r²SCAN+SOC run on ZrRh3Zn2 (space group P-3m1), (10-10) surface, 11.3 Å film finished: E_vac − E_F = 3.95 eV
PBEsol+D3(BJ)-ATM run on (0 0 1)-oriented rock-salt NpSb surface, 15.3 Å film finished: E_vac − E_F = 4.03 eV